Calculated properties

1. ferroelectric orthorhombic HfO2, Hf-site W, total spin moment of 2 μB in the -2 charge state and 1 μB in the -3 charge state: HISS (remark: one charge is never the lowest (negative U); this method missed its lab check) E(3-/2-) - E_VBM 5.97 eV, E_CBM - E(3-/2-) 1.00 eV